r2SCAN gives vanadium pentoxide (P4122) a self-trapping energy EST for electrons of 0.14 eV and an electron polaron level depth (E_CBM − ε_pol) of 0.61 eV.